Calculated properties

At the r2SCAN, of the electrons alone, at long wavelengths level, Hf3O8Si (space group Cm, no. 8) shows a n of 2.085 and a birefringence magnitude of 0.057. At the r2SCAN, of the electrons alone, at long wavelengths level, Bi2S2Se (space group P3m1, no. 156) shows a n of 3.334 and a birefringence magnitude of 1.092. According to r2SCAN, of the electrons alone, wurtzite-stannite Cu2MgS4Si has a n of 2.455 and a birefringence magnitude of 0.081. At the r2SCAN, of the electrons alone, at long wavelengths level, SrLa4Ti4O15 (space group P3c1) shows a n of 2.297 and a birefringence magnitude of 0.172. According to r2SCAN, of the electrons alone, at long wavelengths, BaF6LaTl (space group P-6, no. 174) has a n of 1.686 and a birefringence magnitude of 0.022. At the r2SCAN, of the electrons alone, at long wavelengths level, Nd3CuSnS7 (space group P63) shows a n of 2.651 and a birefringence magnitude of 0.055. At the r2SCAN, of the electrons alone, at long wavelengths level, Sr2ScSbO6 (space group P21/c) shows a n of 1.975 and a birefringence magnitude of 0.009. At the r2SCAN, of the electrons alone, at long wavelengths level, SrTiSiO5 (space group C2/c) shows a n of 2.033 and a birefringence magnitude of 0.231. According to r2SCAN, of the electrons alone, at long wavelengths, As2Ge (space group Pnma, no. 62) has a n of 3.950 and a birefringence magnitude of 0.568. When GeLi2O3 (Cmc21) is measured, the refractive index is 1.7 (at 589 nm). At the r2SCAN, of the electrons alone, at long wavelengths level, GeLi2O3 (space group Pna21, no. 33) shows a n of 1.696 and a birefringence magnitude of 0.035. According to r2SCAN, of the electrons alone, at long wavelengths, CsLuO2 (space group R3) has a n of 1.692 and a birefringence magnitude of 0.026. According to r2SCAN, of the electrons alone, at long wavelengths, F5Na3OTi (space group P21, no. 4) has a n of 1.480 and a birefringence magnitude of 0.057.